{"formula": "zinc-blende silicon carbide", "case": "Mg dopant on a Si site, 3C polytype, charge +1, spin 3/2, about Td symmetry, nucleus: Si with 4 C at 1.86 to 1.89 Å, 1.86 Å from the atom with the most spin, mean of 12 alike", "xc": "HSE06", "atomic spin population (Voronoi partitioning) [electrons]": 0.003, "local s-channel spin population (PAW-sphere projection) [electrons]": -0.003, "site-projected net spin of p character (PAW sphere) [electrons]": -0.004, "d contribution to the site's PAW-sphere spin magnetisation [electrons]": 0.009}
{"formula": "adsorbed CH₂CCHC on Rh(100)", "xc": "rev-vdW-DF2", "remark": "this method missed its lab check", "formation energy ΔE_f with respect to gaseous CH₄ and H₂ [eV]": 3.67}
{"formula": "gas-phase InF₃···SiH₂Cl₂ adduct formed prior to ligand exchange to InHF₂ and SiHCl₂F", "case": "singlet", "xc": "ωB97X-D3(BJ)", "Si-F bond distance (bond that forms during the reaction) [angstrom]": 2.44, "silicon-fluorine bond order from Mayer analysis for the bond that the reaction forms": 0.16}
{"formula": "ZrSiO4", "sg": "I41/amd", "case": "N on O's site, net spin 0 μB at charge +5 and 1 μB at charge +4, in a metastable form at charge +4", "xc": "HSE06", "remark": "it has rearranged away from the named sites; the same atoms are lower as another defect; a lower electronic state was found; an unsure charge correction; one vibration describes it poorly; such values missed their lab check", "S (q = +5, from the q = +4 geometry)": 51, "effective phonon energy ħΩ in charge state +5, along the +5/+4 configuration coordinate [meV]": 68, "S (q = +4, from the q = +5 geometry)": 6.0, "effective phonon energy ħΩ in charge state +4, along the +5/+4 configuration coordinate [meV]": 61, "photoluminescence linewidth at 0 K for recombination of a conduction-band electron with the defect in charge state +5 [eV]": 0.41}
{"formula": "clean (001) face of HfO₂ in the monoclinic phase", "case": "Cl atom (in AlCl2; bonded to Al) of reacted AlCl3 (split into AlCl2 (on Hf and O) and Cl (on Hf)), coverage 0.95 per nm²", "xc": "PBEsol ΔSCF on r2SCAN+rVV10 geometries", "remark": "not checked against measurements; the surface is metastable, as it has a lower form; other products may be lower", "Cl 2p3/2 binding energy shift relative to Cl bonded to Al in gas-phase AlCl₃ [eV]": -2.37}
{"formula": "lone O ad-atom on Al(100)", "xc": "r2SCAN+rVV10", "remark": "the adatom is metastable, as it's lower once it enters or rearranges the surface; the adatom is partly embedded, or the surface buckles under it", "minimum adatom–Al distance in the ground-state adsorption geometry [angstrom]": 1.80, "height h at the preferred adsorption site, above the top atom of the clean surface [angstrom]": 0.88, "Bader charge in the ground-state adsorption site [e]": -1.82, "magnitude of the Hirshfeld atomic spin population N↑ − N↓ of the adatom at the minimum-energy site [μB]": 0.00}
{"formula": "W(110) surface with a 1/2 ML (2×1) oxygen overlayer in threefold sites", "case": "reacted RuO4 (split into O2Ru (on W) and 2 × O (on W)), coverage 0.88 per nm²", "xc": "r2SCAN on r2SCAN+rVV10 geometries", "remark": "other products may be lower", "Φ (with adsorbate) [eV]": 5.31}
{"formula": "hydroxylated bixbyite In₂O₃(111) with 3.4×10¹⁴ cm⁻² bridging OH groups", "case": "reaction O-H* + O-InMe(dmp)* → (O)2In(dmp)* + CH4 (later ligand exchange; following O-H* + InMe2(dmp) → O-InMe(dmp)* + CH4; the grafted In is bonded to one O and one OH of the surface; dmp = 3-dimethylaminopropyl), 1.78 nm² cell", "xc": "transition-state theory on rev-vdW-DF2//r2SCAN+rVV10", "remark": "r2SCAN+rVV10 missed its lab check on barriers; a lower path may exist; may be largely strain", "log10(k/s⁻¹) at 100 °C": -6.5, "log10(k/s⁻¹) at 200 °C": -2.2, "log10(k/s⁻¹) at 300 °C": 0.6, "log10(k/s⁻¹) at 400 °C": 2.6}
{"formula": "In-Ga-Zn oxide (amorphous, 2:1:3 metal atomic ratio)", "case": "Ga atom (bonded to 4 O at 1.86 to 1.88 Å), defect-free, quenched sample 6", "xc": "HSE06 on r2SCAN geometries", "remark": "such values missed their lab check; a learned potential made the glass", "gallium-71 quadrupolar coupling C_Q [MHz]": 10.3}
{"formula": "amorphous In-Ga mixed oxide with a molar In-to-Ga ratio of 2:1", "case": "O atom (bonded to 3 In and 1 Ga; 3.13 Å from the defect) at an O vacancy (charge 0; the missing O was bonded to 2 In and 1 Ga; nearest metals In at 1.6 Å, Ga at 1.7 Å, In at 2.6 Å, In at 3.3 Å and In at 3.6 Å)", "xc": "HSE06 on r2SCAN geometries", "remark": "such values missed their lab check; a learned potential made the glass", "C_Q(¹⁷O) [MHz]": 2.42}
{"formula": "scission of surface-bound SiCl₂SiCl₃ into surface-bound SiCl₃ and SiCl₂ on the Si/Ti termination of Ti₅Si₃(0001)", "xc": "optB88-vdW//rev-vdW-DF2", "remark": "the same calculation in rev-vdW-DF2 missed its lab check; the program warned about an electronic state", "reaction barrier measured from the adsorbed reactant [eV]": 0.38}
{"formula": "gas-phase dissociative ionization e⁻ + Mg(SiMe3)Cl → MgCl + SiMe3⁺ + 2 e⁻", "xc": "ωB97M-V//ωB97X-D3(BJ)", "remark": "not checked against measurements", "minimum energy thermochemically required for the reaction at 0 K [eV]": 8.58}
{"formula": "third intermediate in the aqueous cleavage of the Si-O bond of Si(NH2)3-OSiH3 (a cluster model of silicon oxynitride) by two HF", "case": "3 further explicit waters, etchant at 1 mol/L, its parts already together, associative path; at this point: adduct", "xc": "ωB97M-V/SMD//B3LYP-D4", "Wiberg bond order (WBO) of the silicon–oxygen bond to the leaving group": 0.56, "q_IAO(central Si) [e]": 1.83, "IAO partial charge of the leaving oxygen atom [e]": -1.02}
{"formula": "Si₀.₅Ge₀.₅ (001) 2x1, clean, fully strained to Si, in-plane strain −2.0%", "case": "reaction N (adatom) + Si (top layer) → N (top layer) + Si (adatom) (an adatom's exchange into the top layer), 2.36 nm² cell", "xc": "r2SCAN+rVV10", "remark": "a bare dimer is flat rather than buckled in some state; one random arrangement of the alloy", "ΔE_ZPE of the barrier from an intermediate [eV]": -0.05, "ZPE(final state) − ZPE(initial state) [eV]": -0.03}
{"formula": "clean Ti(0001) surface", "case": "Si atom (in SiH3; bonded to 3 H, and to 3 Ti of the surface) of the adsorbed product of the step SiH4 → SiH3* + H*, coverage 0.84 per nm²", "xc": "r2SCAN ΔSCF on r2SCAN+rVV10 geometries", "remark": "not checked against measurements; the product may have lower forms", "Si 2p3/2 BE shift from Si with 4 bonded H neighbors in SiH₄ vapor (WF of the adsorbate-free surface added) [eV]": -3.17, "initial-state Si 2p3/2 binding energy shift (vs. Si bound to 4 H in gaseous SiH₄, work function of the adsorbate-free surface added) [eV]": 0.55, "final-state (FS) term of the Si 2p3/2 CLS (ref. Si bound to 4 H in SiH₄ gas, adsorbate-free surface WF added) [eV]": -3.72}
{"formula": "clean TiN(100) surface", "case": "ordered monolayer of the alcohol C10H5F17O (R-OH → RO* + ½ H2, R = 1H,1H,2H,2H-perfluorodecyl), 3.2 molecules per nm², 2 per cell", "xc": "rev-vdW-DF2", "gauche defect count of the molecular tails [per cell]": 1, "⟨N_bonds⟩ (molecule–surface) [per molecule]": 1.5, "average adsorbate–substrate bond length d(O–Ti) [angstrom]": 1.88, "F_ads–Ti_surf bond distance [angstrom]": 2.59}